BeSiSb2 (I-42d), carriers: holes
functional: full matrix elements in PBEsol, on HSE06's bands
μp (full-matrix-element calculation): 1600 cm2/V·s

KLiZn2As2 (P-3m1), wavelength: 630, thickness: 600, diameter: 10, bias: 0.5, gap: HSE06, bands: semilocal
functional: HSE06, with r2SCAN's spin-orbit correction
computed photodiode band gap: 1.10 eV

Ca3Pt2Ga2 (Pbcm)
functional: DFT-r2SCAN
plasma frequency anisotropy ωp,mid/ωp,max along the principal axes: 0.71
flat-surface solar absorptance: 40 %
visible light transmission (VLT) at 10 nm film thickness: 34 %
plasmonic quality factor −ε1/ε2 at 633 nm: 0.42
R at 633 nm: 60 %
polarised reflectance contrast ΔR at 633 nm: 24 points

YMgSeS (Pmmn), spin polarization neglected
functional: DFT-r2SCAN
volume: 20.8 Å^3/atom

Sr2Pr3As4Br (P6_3/mmc)
functional: r2SCAN+rVV10
bulk modulus: 53 GPa

HfPo2Te3 (Cmcm)
functional: vdW-DF-cx
computed VBM–CBM gap: 0.00 eV

YZrNbB6 (P6mm)
functional: DFT-r2SCAN
volume: 10.4 Å^3/atom

Bi5Ga4O11 (Pmc2_1), wavelength: 555, thickness: 200
functional: r2SCAN, for the best-conducting or the mean polarisation
lowest plasmon energy (best-conducting or mean polarization): 1.03 eV

NdWN3 (Pna21), temperature: 300
functional: DFT-r2SCAN
c-axis κ_lat at 300 K from first-principles Boltzmann transport (r²SCAN): 5.73 W/m·K

SrCa2Zn4ON4 (R3m)
functional: DFT-r2SCAN
computed direct band gap: 1.38 eV

Y3CN (C2/m)
functional: DFT-r2SCAN
volume: 19.3 Å^3/atom

CuAu2TaTe4 (P-42m), temperature: 300
functional: Boltzmann equation in PET-MAD, on a structure that the potential relaxed and DFT didn't
mean phonon thermal conductivity κph at 300 K from the Peierls-Boltzmann equation with a learned interatomic potential: 2.04 W/m·K
MLIP-BTE lattice thermal conductivity κL in the best-conducting direction at 300 K: 2.06 W/m·K
lowest directional lattice thermal conductivity at 300 K from the Boltzmann transport equation with a machine-learning interatomic potential: 2.01 W/m·K
κph anisotropy ratio (max/min, 300 K, MLFF + BTE): 1.02
average lattice thermal conductivity without isotope scattering at 300 K from the Boltzmann transport equation with a machine-learned interatomic potential: 2.05 W/m·K
mean relative phonon linewidth at 300 K (BTE, machine-learning potential): 3.76 %

CdZnMn2O4 (I-4)
functional: r2SCAN+U
total magnetic moment per atom: 0.00 μB per atom

TiTaRe2 (R-3m), (01-18) surface
functional: DFT-r2SCAN
surface energy γ: 3.27 J/m2

Sc17Ti18N36 (C2/m)
functional: DFT-r2SCAN
volume: 10.4 Å^3/atom

PtSiS (R3m), temperature: 300, mass of: Pt, mass: 60.0
functional: Boltzmann equation in r2SCAN+D4, with Pt's mass set to 60
κl,avg (300 K, BTE, r2SCAN, mass of one element modified): 60.84 W/m·K
largest principal value of the r2SCAN BTE lattice thermal conductivity tensor at 300 K with the mass of one element artificially altered: 67.31 W/m·K
lattice thermal conductivity along the least conductive direction at 300 K (BTE, r2SCAN, one element's atomic mass modified): 47.91 W/m·K
lattice thermal conductivity anisotropy κ_max/κ_min at 300 K with one element's mass changed (BTE, r2SCAN): 1.40
mean phonon thermal conductivity of the isotopically pure crystal at 300 K from the Boltzmann transport equation in r2SCAN, with the mass of one element altered: 61.93 W/m·K
mean relative phonon linewidth at 300 K (BTE, r2SCAN, one element's mass changed): 0.31 %

Sc2RuSi (Fm-3m)
functional: DFT-r2SCAN
bulk modulus: 132 GPa

Li5SnGe (R3m)
functional: DFT-PBEsol
volume: 16.1 Å^3/atom

Ni5Mn3O12 (R-3)
functional: r2SCAN+U
maximum on-site magnetic moment: 2.55 μ_B
spontaneous magnetization: 0.06 T
energy advantage of parallel spin alignment over the best alternative arrangement: -43 meV per magnetic atom

Rb2MgI4 (Pnma), spin polarization neglected
functional: r2SCAN+rVV10
calculated density: 3.72 g cm⁻³
crystal binding energy relative to isolated atoms: 2.80 eV atom⁻¹

Cs2NaAs3O9 (R3)
functional: DFT-r2SCAN
G-modulus: 10 GPa
Young's modulus of elasticity: 27 GPa

Si4C4O (P-3m1)
functional: DFT-HSE06
computed VBM–CBM gap: 2.62 eV

VReN4H4 (Pmma)
functional: an optimally tuned hybrid (PBE-based, with a spin-orbit correction)
computed energy difference ΔEg between the smallest direct and fundamental band gaps using the optimally tuned (OT) hybrid: 0.17 eV

Nb5MoInSn (Pmm2)
functional: DFT-r2SCAN
bulk modulus: 174 GPa

Ir4Si (Cmmm)
functional: DFT-r2SCAN
total magnetic moment per atom: 0.00 μB per atom

BiTa7O19 (P-6c2)
functional: r2SCANh
static relative permittivity: 50.5

alpha-PbO2-type germanium dioxide
functional: DFT-r2SCAN
calculated density: 6.35 g cm⁻³
energy relative to competing phases: 36 meV atom⁻¹
crystal binding energy relative to isolated atoms: 4.97 eV atom⁻¹
experiment: GeO2 (phase not stated): cohesive energy = 5.01 eV per atom (heats of formation); GeO2 (tetragonal, P42/mnm): density = 6.24 g/cm³

ZrVO3 (R3c)
functional: r2SCAN+U
calculated density: 5.35 g cm⁻³
energy relative to competing phases: 35 meV atom⁻¹

H3PO2 (C2)
functional: r2SCAN+rVV10
enthalpy of formation: -1.03 eV atom⁻¹
experiment: H3PO2 (phase not stated): formation enthalpy = -604.6 kJ/mol, or -1.044 eV/atom (298 K)

CsNi2CoO6 (P-31m)
functional: r2SCAN+U+rVV10
total magnetic moment per atom: 0.00 μB per atom

InGeAsS (P3m1), wavelength: 580, thickness: 500, diameter: 5, bias: 0, gap: HSE06, bands: semilocal, shift: 0.1
functional: HSE06, with r2SCAN's spin-orbit correction and a shift set by hand
remark: with an input set by hand
computed photodiode band gap: 1.22 eV

SrTaS3 (Pnma)
functional: DFT-r2SCAN
calculated density: 5.70 g cm⁻³
energy relative to competing phases: 104 meV atom⁻¹
crystal binding energy relative to isolated atoms: 5.36 eV atom⁻¹
DOS at the Fermi level: 0.19 per eV per atom